Simulation summary

[B2GP-PLYP-D3(BJ)//ωB97X-D3(BJ)] gas-phase ion-pair formation e⁻ + VHEt3 → VEt3⁺ (rearranged) + H⁻ + e⁻ (remark: not checked against measurements; spin-contaminated): thermochemical onset at 0 K = 7.86 eV
[r2SCAN] amorphous multicomponent oxide with In, Ga and Zn cations in a mole ratio of 3:1:1, O atom (bonded to 3 In and 1 Ga at 1.89 to 2.27 Å), no defects, quench #5 (remark: such values missed their lab check; a learned potential made the glass; the sign means little, as η is near 1): C_Q(¹⁷O) = -3.18 MHz, electric field gradient asymmetry parameter = 0.94
[HSE06] HfZrO4 (Pc, monoclinic), (Y(Zr) + W(Hf)) complex, ordered alloy, ground-state structure in each charge state (remark: the supercell may bias an open shell's anisotropy; not checked against measurements): (+1/0) charge transition level above the VBM at -1.5% hydrostatic volume change = 3.191 eV, (+1/0) charge transition level above the VBM at +1.5% hydrostatic volume change = 3.218 eV, (+1/0) charge transition level above the VBM at -2% biaxial strain in the (001) plane = 3.165 eV, (+1/0) charge transition level above the VBM at -1% strain under uniaxial stress along [100] = 3.144 eV, (+1/0) charge transition level above the VBM at +1% strain under uniaxial stress along [100] = 3.252 eV
[rev-vdW-DF2] bare anatase TiO2(101), ordered monolayer of C6H6O (R-OH → RO* + H*, R = phenyl, H* on a surface anion), 2.58 molecules per nm², 1 per cell (remark: this kind of calculation missed its lab check; such tilts were far too large): polar angle of the tail axis measured from the substrate normal = 53 °
[PW6B95-D3(BJ)//ωB97X-D3(BJ)] intermediate of the gas-phase silylation Rh(MeCp)(chd) + SiH4 → Rh(SiH3)(chd) + MeCpH, singlet, whose only reacting bonds are the old Rh-C and the new Rh-Si, off the path; MeCpH: 1-methylcyclopentadiene, chd: 1,3-cyclohexadiene (remark: not checked against measurements): relative enthalpy ΔH at 298 K (isolated reactants taken as zero) = -9.1 kJ/mol
[HSE06 on r2SCAN geometries] amorphous indium-zinc oxide (2:1 In:Zn), In atom (bonded to 6 O; 3.71 Å from the defect) at an O vacancy holding one H (charge -1; as H on metal; the missing O was bonded to 2 In and 1 Zn; nearest metals In at 1.4 Å, In at 2.0 Å, Zn at 3.1 Å, Zn at 3.2 Å and In at 3.7 Å) (remark: such values missed their lab check, which had only other elements; a learned potential made the glass; metals trap two of the electrons, and in HSE06 such forms are almost never as stable as charge +1; includes a lasting rearrangement of the glass): ¹¹⁵In NMR quadrupolar coupling parameter C_Q = 216 MHz
[DD-PBE0 on HSE06 geometries] rutile GeO2 (P42/mnm), Ir on Ge's site, charge +1, spin 1, about D2h symmetry, nucleus: Ir with 6 O at 1.92 to 1.93 Å, part of the defect and with the most spin: net spin within the atom's Voronoi cell = 1.166 electrons
[PBEsol on r2SCAN geometries] Ti2AlN (P6_3/mmc, hexagonal), interstitial vanadium diffusion (remark: not checked against measurements): migration barrier within the (001) plane = 0.41 eV, upper bound on the migration barrier for three-dimensional diffusion = 5.31 eV, solution energy at the highest saddle point, relative to bulk V = 3.72 eV
[HISS] substitutional silicon defect (Si_C) near the SiO2-on-SiC interface (4H polytype, (1-100) plane), 2.1 Å inside the 4H-SiC as measured from interface 2, site with 4 bonds to Si (remark: one site in one model; a metastable level in HSE06; the same calculation in HSE06 missed its lab check): ε(+1/0) − E_VBM, 4H-SiC = 0.54 eV
[rev-vdW-DF2] bare WC(0001), ending in W, ordered monolayer of the phosphonic acid C12H27O3P (R-PO(OH)2 → RPO3H* + ½ H2, R = dodecyl) (remark: this kind of calculation missed its lab check): molecular areal density of lowest energy per molecule (candidates 3.42, 3.9 and 4.55) = 4.55 molecules/nm²
[binary-encounter-Bethe (BEB) theory on G0W0 levels//ωB97X-D3(BJ)] gaseous BH(OEt), name: ethoxohydridoboron (remark: not checked against measurements): kiz (Maxwellian, Te = 2 eV) = 3e-16 m³/s, kiz (Maxwellian, Te = 3 eV) = 2e-15 m³/s, kiz (Maxwellian, Te = 5 eV) = 1.2e-14 m³/s, kiz (Maxwellian, Te = 10 eV) = 6.4e-14 m³/s
[r2SCAN+rVV10] (101)-oriented α-cristobalite SiO2 with a single-silanol surface concentration of 4.9 × 10¹⁴ cm⁻², Sb atom (in Br2Sb; bonded to 2 Br, and to O of the surface) of the adsorbed product of the step O-H* + SbBr3 → O-SbBr2* + HBr, adsorbed at an areal density of 0.61/nm² (remark: the product may have lower forms): smallest bonded Sb–Br distance = 2.52 angstrom, d_max(Sb–Br) = 2.58 angstrom, bond length between adsorbate Sb and surface O = 1.93 angstrom, z − z(top heavy atom of the adsorbate-free surface) = 1.2 angstrom
[harmonic transition-state theory on optB88-vdW//rev-vdW-DF2] dissociation of adsorbed Ta(CH3)3Cl2 into adsorbed Ta(CH3)3Cl and Cl on the H-covered, Si-terminated TaSi2(10-12) surface (13.8 H nm⁻²), 1.53 nm² of surface per periodic cell (remark: the same calculation in rev-vdW-DF2 missed its lab check on clean surfaces' barriers; the surface itself rearranges; may be too fast, as any rise to the separated fragments isn't counted): lg(k_fwd/s⁻¹) at 200 °C = 1.8, lg(k_fwd/s⁻¹) at 300 °C = 3.6, lg(k_fwd/s⁻¹) at 400 °C = 4.8, base-10 logarithm of the reaction probability per incident gas molecule at 300 °C, if not blocked by the layer = -7.8
[PBE0-D3(BJ)//ωB97X-D3(BJ)] gaseous Ni(SiCl3)(tmeda)Cl, tmeda: tetramethylethylenediamine (remark: a ground state's spin is unsure): singlet–triplet gap (ES − ET) = 17.2 kJ/mol
[r2SCAN on HSE06 geometries] hexagonal GaN, N(Ga) center, -2 charge state, S = 1, near-C1 symmetry (remark: such values missed their lab check; the state is in doubt; the ground state is unsure; not corrected for spin contamination): spin-spin contribution to the zero-field splitting D = 22024 MHz, unsigned ZFS E value (electron spin dipolar term only) = 756 MHz
[ωB97X-D3(BJ)] reactant complex of the gas-phase ligand exchange Hf(N(CH3)2)3Cp + SiH2Cl2 → Hf(N(CH3)2)2CpCl + SiH2ClN(CH3)2, calculated as a singlet: S_rel (298 K, 1 bar, separated reactants as zero) = -222.8 J/(mol K), additional inter-reactant Hf–Si bond distance = 3.09 angstrom, bond order (Mayer) of the additional Hf···Si bonding interaction between the reactants = 0.19, additional inter-reactant Hf–H bond distance = 2.03 angstrom, bond order (Mayer) of the additional Hf···H bonding interaction between the reactants = 0.36, net Hirshfeld charge on the first reactant moiety = 0.26 e
[PBE0-D3(BJ) on r2SCAN+rVV10 geometries] amorphous phase of GeSe, reaction Ge-Ge + NH3 → Ge-NH2 + H-Ge of one molecule with one Ge-Ge bond, minimum over the sampled bonds of this type (remark: barely checked against measurements; a learned potential made the glass; probably about 0.2 eV too low, to judge by coupled cluster on molecules): E(TS) − E(free molecule) − E(empty glass) = 1.05 eV
[LAK on r2SCAN geometries] amorphous In-Zn oxide (In:Zn = 1:3), O atom (bonded to 1 In and 3 Zn; 3.44 Å from the defect) at an O vacancy (charge 0; the missing O was bonded to 1 In and 3 Zn; nearest metals Zn at 1.8 Å, Zn at 1.9 Å, In at 2.2 Å, Zn at 2.8 Å and Zn at 3.4 Å) (remark: such values missed their lab check; a learned potential made the glass): C_Q(¹⁷O) = 0.90 MHz
[r2SCAN] TaB2 (P6/mmm, hexagonal), vacancy-assisted Cd migration, on the Ta sublattice, in a pair with one Ta vacancy (remark: a structure wasn't relaxed in its final electronic state): QTAIM charge of Cd in the ground-state configuration = 0.90 e, magnetic moment of Cd in the lowest-energy state = 0 Bohr magnetons, ΔV_rel (ground state) = 0.1 Å^3, minimum Cd-B distance in the ground state = 2.47 angstrom, minimum Cd-Ta distance in the ground state = 3.09 angstrom
[HSE06 ΔSCF on r2SCAN geometries] 4H-SiC, (Mg(Si) + B(C)) complex, 4H polytype, charge -1, on the C site with 4 Si at 1.89 Å and the Si site with 4 C at 1.89 to 1.90 Å, atom: Mg with 3 C at 2.05 to 2.06 Å and 1 B at 2.31 Å, part of the defect (remark: such values missed their lab check, which had only other elements; the frozen core may make Mg's shifts 10 to 20% too large): Mg 2p core-level shift with respect to Mg_Si in the -2 charge state = 1.26 eV
[HSE06 on r2SCAN geometries] bulk AlSb (F-43m) in which 3.12% of the aluminum sites are occupied by zinc (impurity density 5.4×10²⁰ cm⁻³), non-SOC calculation, ordered array of charge-neutral dopants, undoped r2SCAN+rVV10 cell parameters (remark: this method missed its lab check): theoretical Eg(doped) − Eg(undoped), taken between host-like band edges = -0.052 eV
[PBE0-D3(BJ)/SMD//B3LYP-D4] the aqueous cleavage of the B-O bond of B(OH)2-OSi(OH)3 (a cluster model of borosilicate glass) by HF, 4 further explicit waters, etchant at 1 mol/L, associative path (remark: this method missed its lab check): Gibbs free energy of the product complex relative to the separated reactants at 25 °C = 14.6 kJ/mol
[r2SCAN+rVV10//rev-vdW-DF2] Rh(cyclo-CH2CH2CHCHCH2CHCHCH)* → Rh* + cyclo-CH2CH2CHCHCH2CHCHCH* on Rh(100) (remark: this method puts whole depositions too far uphill): surface reaction energy ΔE, each adsorbate in its own cell = -0.23 eV
[RPBE//r2SCAN+rVV10] amorphous Si2N2O surface with 1.7 NH2/nm², 3.4 OH/nm² and 3.4 NH/nm², etch step (*N)(*O)2Si(NH2) + HF(g) + HF(g) → (*O)2SiF(NH2) + *NH + HF(g) (HF breaking the Si-N back bond, with a second HF as the proton's relay), Si site with initial bond lengths Si-O 1.63, 1.64 Å and Si-N 1.71, 1.72 Å, breaking the 1.72 Å bond, 1.18 nm² cell (remark: r2SCAN+rVV10 missed its lab check on barriers; a higher saddle may lie on the way; its edge-sharing tetrahedra may be unusually reactive; one patch of a glass that a learned potential made; one site of one small amorphous model; the saddle covers only part of the step; the surface is metastable, as it has a lower form): activation energy Ea with respect to the adsorbed reactant state = 1.00 eV, transition-state energy relative to the separated reactants = -0.02 eV, activation barrier in the backward direction from an intermediate = 0.42 eV, largest forward energy span between any two states of the reaction profile, including desorption = 1.00 eV
[r2SCAN + one-dimensional multiphonon theory with HSE06 coupling] β-Si3N4, (Hf(Si) + C(Si)) complex, net spin moment: 1 μB for charge +1, 0 μB for charge 0, metastable defect configuration for charge 0 (remark: from an extrapolated curve; such values missed their lab check badly, and real capture can be far faster): direct non-radiative multiphonon capture cross-section for holes at 300 K, defect initially in charge state 0 = 5.5e-15 cm²
[harmonic transition-state theory on rev-vdW-DF2] the reaction CH3OH* → CH3O* + H* on Ir(111) precovered with 2.9 CH2CHCH2 per nm², 1.03 nm² cell (remark: this method missed its lab check on clean surfaces' barriers): lg(k_fwd/s⁻¹) at 200 °C = 7.6, lg(k_fwd/s⁻¹) at 300 °C = 8.3, lg(k_fwd/s⁻¹) at 400 °C = 8.8, log10 of the reverse rate coefficient in s⁻¹ per surface site at 300 °C, for unit coverages of the reacting species = 7.9
[G0W0@ωB97X-D3(BJ)//ωB97X-D3(BJ)] gaseous c-C3H6, name: cyclopropane: BE of occupied level 1 (levels counted from the highest, degeneracies grouped) = 11.0 eV, BE of occupied level 2 (levels counted from the highest, degeneracies grouped) = 13.3 eV, BE of occupied level 3 (levels counted from the highest, degeneracies grouped) = 16.1 eV, BE of occupied level 4 (levels counted from the highest, degeneracies grouped) = 17.1 eV
[r2SCAN] amorphous indium-zinc oxide (1:5 In:Zn), Zn atom (bonded to 4 O; 3.10 Å from the defect) at interstitial H (charge -1; as a hydroxyl; nearest metals Zn at 2.5 Å, Zn at 2.5 Å, Zn at 2.5 Å, Zn at 2.6 Å and Zn at 3.1 Å) (remark: such values missed their lab check; a learned potential made the glass; it may ionize in a larger cell; metals trap two of the electrons, and in HSE06 such forms are almost never as stable as charge +1): ⁶⁷Zn quadrupole coupling C_Q (eQV_zz/h) = 15.1 MHz, electric field gradient asymmetry parameter = 0.67
[PBEsol on r2SCAN+rVV10 geometries] (001)-oriented polar orthorhombic HfO2 (space group Pca2_1) between short-circuited (111)-oriented iridium electrodes, single-domain film of 8 cation layers, sharp interfaces, fcc Ir electrodes strained to the film lattice, P relative to cubic fluorite (remark: not checked against measurements; the electrode is strained by up to 6.4%): out-of-plane electric field E_film (negative if opposed to the polarization P) = 1.7 MV/cm
[r2SCAN] amorphous multicomponent oxide with In, Ga and Zn cations in a mole ratio of 5:1:6, Zn atom (bonded to 4 O; 3.52 Å from the defect) at an O vacancy with one H 2.1 Å away (charge -1; as H on metal; the missing O was bonded to 2 In and 2 Zn; the metals nearest to the vacant site are In at 1.4 Å, Zn at 2.2 Å, Zn at 2.6 Å, Zn at 2.7 Å and In at 2.7 Å) (remark: not checked against measurements; a learned potential made the glass; the structure isn't a minimum in HSE06; it may ionize in a larger cell; metals trap two of the electrons, and in HSE06 such forms are almost never as stable as charge +1; without the cell's charged background, about 0.2 eV higher per unit of positive charge; with the core hole its sign may differ): Zn 1s binding energy shift without final-state effects, relative to the Zn average in the defect-free film = -0.22 eV, initial-state zinc 1s core-electron binding energy minus that of the same atom without the defect = -0.04 eV
[B3LYP-D4/C-PCM] TS1 along the solution-phase (water) Si-Si bond-cleavage path of SiH(SiH3)2-SiH3, a Si cluster model, by the F⁻ ion, 4 further explicit waters, etchant at 1 mol/L, associative path; at this point: Si-F forms: Si-Si bond distance (bond to the leaving group) = 2.430 angstrom, abs(ν_imag) = 67 1/cm, bond-forming Si–F distance = 2.098 angstrom, forming bond–leaving group bond angle = 177 °
[RPBE] BeSe (F-43m, cubic), under (111)[11-2] shear, all other stress components relaxed: Cauchy shear stress τ under 42% shear deformation = 8.81 GPa, Cauchy shear stress τ under 43% shear deformation = 8.82 GPa, Cauchy shear stress τ under 43.8% shear deformation = 8.83 GPa, Cauchy shear stress τ under 44.6% shear deformation = 8.66 GPa